r²SCAN with the coupling to phonons predicts that Sc5Ti3N8 in R-3m, rhombohedral has a Sommerfeld constant from r2SCAN with any spin-orbit coupling correction included of 13.09 mJ/(mol K²).

r2SCAN predicts that Zr3ON (131) in C2/m, monoclinic has a workfunction of 2.81 eV.

a model fitted to full electron-phonon transport (PBEsol, on bands fitted to HSE06's) predicts that CsErSe2 in R-3m, rhombohedral has an optimal orientation-averaged p-type S²σ from a model fitted to full e-ph matrix elements of 4.8 μW/(cm K²).

r2SCAN gives Cs3Au4 in Immm, orthorhombic a bulk modulus of 20 GPa.